Task: estimate the rev-vdW-DF2 result for the reaction RuCp2* → Ru(Cp)* + (Cp)* on Ru(10-15) precovered with 11.8 H per nm² (A = 1.69 nm²) (remark: this method missed its lab check on clean surfaces' barriers).
Answer: transition-state energy relative to the gas-phase reactant -2.13 eV